Au₃Ag (R-3m), neutral V_Ag, supercell size: 32 atoms by GGA-PBEsol → mean radial shift ⟨Δr⟩ of the defect's first neighbours (negative if inward) -0.020 Å, largest displacement of a host atom 0.045 Å
GaSc₃N₄ (P-43m), neutral V_Sc, supercell size: 32 atoms by GGA-PBEsol → mean radial shift ⟨Δr⟩ of the defect's first neighbours (negative if inward) 0.251 Å, largest displacement of a host atom 0.278 Å
Fe2Se3O9 (P63/m), neutral Fe vacancy, 28-atom cell by GGA-PBEsol (remark: not the ground state) → mean radial shift ⟨Δr⟩ of the defect's first neighbours (negative if inward) 0.538 Å, largest displacement of a host atom 0.903 Å
cubic spinel ZnGa₂O₄, neutral V_Zn, supercell size: 28 atoms by GGA-PBEsol → mean radial shift ⟨Δr⟩ of the defect's first neighbours (negative if inward) 0.105 Å, largest displacement of a host atom 0.109 Å
AlGa₂P₃ (I-4m2), neutral V_P (next to 2 Al and 2 Ga), supercell size: 30 atoms by GGA-PBEsol → mean radial shift ⟨Δr⟩ of the defect's first neighbours (negative if inward) -0.233 Å, largest displacement of a host atom 0.355 Å
TaNb₂BiO₁₀ (Amm2), neutral V_O (site 2 of 6), supercell size: 28 atoms by GGA-PBE → mean radial shift ⟨Δr⟩ of the defect's first neighbours (negative if inward) 0.083 Å, largest displacement of a host atom 0.657 Å
In₃NAs₂ (P3m1), neutral N_As (site 2 of 2), supercell size: 24 atoms by LDA → mean radial shift ⟨Δr⟩ of the defect's first neighbours (negative if inward) -0.331 Å, largest displacement of a host atom 0.337 Å
GaAl₂P₂As (P1), neutral V_P (site 2 of 4), supercell size: 24 atoms by GGA-PBE → mean radial shift ⟨Δr⟩ of the defect's first neighbours (negative if inward) -0.112 Å, largest displacement of a host atom 0.558 Å
MgZn5O6 (R3), neutral O vacancy (site 4 of 4), 24-atom cell by GGA-PBEsol → mean radial shift ⟨Δr⟩ of the defect's first neighbours (negative if inward) -0.141 Å, largest displacement of a host atom 0.200 Å
MoReSn₂S₈ (P3m1), neutral V_S (site 7 of 8), supercell size: 36 atoms by PBE+D3(BJ) → mean radial shift ⟨Δr⟩ of the defect's first neighbours (negative if inward) 0.020 Å, largest displacement of a host atom 0.325 Å
In₂PAs (R3m), neutral V_In (next to 1 As and 3 P), supercell size: 28 atoms by GGA-PBE → mean radial shift ⟨Δr⟩ of the defect's first neighbours (negative if inward) -0.120 Å, largest displacement of a host atom 0.289 Å
In₃Al₃P₄As₂ (Cm), neutral V_P (site 3 of 4), supercell size: 36 atoms by GGA-PBEsol → mean radial shift ⟨Δr⟩ of the defect's first neighbours (negative if inward) -0.234 Å, largest displacement of a host atom 0.428 Å
SnGe₃Si₂N₈ (R3m), neutral V_N (next to 3 Ge and 1 Sn), supercell size: 28 atoms by GGA-PBEsol → mean radial shift ⟨Δr⟩ of the defect's first neighbours (negative if inward) -0.081 Å, largest displacement of a host atom 0.395 Å
Ge₇Si (R3m), neutral V_Ge (site 3 of 7), supercell size: 32 atoms by r²SCAN → mean radial shift ⟨Δr⟩ of the defect's first neighbours (negative if inward) -0.162 Å, largest displacement of a host atom 0.393 Å
Mo₂S₃Se (P3m1), neutral V_Mo (next to 6 S), supercell size: 24 atoms by PBE+D3(BJ) → mean radial shift ⟨Δr⟩ of the defect's first neighbours (negative if inward) -0.002 Å, largest displacement of a host atom 0.038 Å
Hf₃Ti₂Ga₃ (P6₃/mcm), neutral V_Ti, supercell size: 32 atoms by GGA-PBEsol → mean radial shift ⟨Δr⟩ of the defect's first neighbours (negative if inward) -0.033 Å, largest displacement of a host atom 0.122 Å
Ti₃NbCo₈ (P-4m2), neutral V_Ti (next to 12 Co and 4 Ti), supercell size: 24 atoms by GGA-PBEsol → mean radial shift ⟨Δr⟩ of the defect's first neighbours (negative if inward) -0.036 Å, largest displacement of a host atom 0.300 Å
Bi₂InSbTe₆ (Cm), neutral Te_Bi (site 1 of 2), supercell size: 30 atoms by PBE+D3(BJ) → mean radial shift ⟨Δr⟩ of the defect's first neighbours (negative if inward) -0.045 Å, largest displacement of a host atom 0.083 Å
HfSn₂GeO₈ (Immm), neutral V_O (next to 1 Ge and 2 Sn), supercell size: 24 atoms by GGA-PBEsol → mean radial shift ⟨Δr⟩ of the defect's first neighbours (negative if inward) -0.020 Å, largest displacement of a host atom 0.193 Å
Li₂AgSn (F-43m), neutral V_Li (next to 4 Ag and 4 Li), supercell size: 32 atoms by GGA-PBE → mean radial shift ⟨Δr⟩ of the defect's first neighbours (negative if inward) -0.136 Å, largest displacement of a host atom 0.252 Å
Bi2O2Se (I4/mmm), neutral Bi-on-Se antisite, 25-atom cell by GGA-PBE → mean radial shift ⟨Δr⟩ of the defect's first neighbours (negative if inward) 0.009 Å, largest displacement of a host atom 0.031 Å
Ti₂SiGe (C2/m), neutral V_Ti, supercell size: 28 atoms by r²SCAN (remark: doubtful: the cell's symmetry or starting geometry may have kept it from a lower structure) → mean radial shift ⟨Δr⟩ of the defect's first neighbours (negative if inward) -0.010 Å, largest displacement of a host atom 0.150 Å
SiGe (P3m1), neutral V_Si (next to 3 Ge and 1 Si), supercell size: 24 atoms by GGA-PBE → mean radial shift ⟨Δr⟩ of the defect's first neighbours (negative if inward) -0.135 Å, largest displacement of a host atom 0.304 Å
PdPtGe (P1), neutral Pt_Pd (site 1 of 3), supercell size: 27 atoms by r²SCAN → mean radial shift ⟨Δr⟩ of the defect's first neighbours (negative if inward) -0.014 Å, largest displacement of a host atom 0.103 Å